Computed values

TiSi (space group Pnma), (110) surface, outer planes as cut: Si/Si/Ti/Ti at depths of 0.0/0.3/0.7/1.2 Å, axes: 6.5 × 3.6 × 5.0 Å by r²SCAN+rVV10//rev-vdW-DF2 (remark: not checked against measurements) → surface energy (at mid-range chemical potentials) 2.25 J/m2
gaseous TaF2⁺, triplet, cation of: tantalum difluoride by ωB97X-D3(BJ) → zero-point energy 0.105 eV